* w-aluminium nitride, substitutional Mn impurity at the Al site, charge q = +2, electron spin 1, symmetry ≈ C_3v: PBEsol on HSE06 geometries spin population summed over all Al atoms 0.10 electrons, spin population summed over all Mn atoms 1.76 electrons, spin population summed over all N atoms 0.13 electrons
* alpha-aluminium oxide in R-3c, Zr–Hf defect pair (Zr_Al–Hf_Al), charge state -1, total spin 1/2, approximate point group C1: r2SCAN on HSE06 geometries spin population summed over all Al atoms 0.03 electrons, spin population summed over all Hf atoms 0.27 electrons, spin population summed over all O atoms 0.31 electrons, spin population summed over all Zr atoms 0.38 electrons
* 4H-SiC in P63mc, Al on Si's site next to Ge on Si's site, 4H polytype, charge 0, spin 1/2, on the hexagonal site of Si and the hexagonal site of Si, about C1 symmetry: PBEsol on HSE06 geometries (remark: probably depends on the cell's size) spin population summed over all Al atoms 0.02 electrons, spin population summed over all C atoms 0.91 electrons, spin population summed over all Ge atoms 0.01 electrons, spin population summed over all Si atoms 0.07 electrons
* h-BN in P63/mmc, Al on B's site next to a vacancy of N, at the measured lattice, charge 0, spin 1/2, about C2 symmetry: PBEsol on HSE06 geometries spin population summed over all Al atoms 0.14 electrons, spin population summed over all B atoms 0.72 electrons, spin population summed over all N atoms 0.15 electrons
* monoclinic zirconium oxide, Ga–Al defect pair (Ga_Zr–Al_Zr), charge state -1, total spin 1/2, approximate point group C1: PBEsol on HSE06 geometries (remark: this charge is never the stable one) spin population summed over all Al atoms -0.01 electrons, spin population summed over all Ga atoms 0.00 electrons, spin population summed over all O atoms 1.02 electrons, spin population summed over all Zr atoms -0.01 electrons
* beta-Ga2O3 in C2/m, Al on Ga's site next to Be on Ga's site, charge +1, spin 1, on the Ga site with 4 O at a mean 1.84 Å and the Ga site with 6 O at a mean 2.00 Å, about C1 symmetry: r2SCAN on HSE06 geometries spin population summed over all Al atoms 0.00 electrons, spin population summed over all Be atoms -0.02 electrons, spin population summed over all Ga atoms -0.04 electrons, spin population summed over all O atoms 2.06 electrons
* ordered Hf0.5Zr0.5O2 in Pc, F–Al defect pair (F_O–Al_Zr), polar orthorhombic phase, alternating Hf/Zr (001) layers, charge state -1, S = 1/2, O site coordinated by 1 Hf and 2 Zr (average distance 2.11 Å), approximately C1 symmetry: DFT-HSE06 spin population summed over all Al atoms 0.00 electrons, spin population summed over all F atoms 0.05 electrons, spin population summed over all Hf atoms 0.15 electrons, spin population summed over all O atoms 0.27 electrons, spin population summed over all Zr atoms 0.53 electrons
* cubic diamond (carbon), N–Al defect pair (N_C–Al_C), q = -1, S = 1/2, approximate Cs symmetry: DFT-HSE06 spin population summed over all Al atoms 0.00 electrons, spin population summed over all C atoms 0.79 electrons, spin population summed over all N atoms 0.21 electrons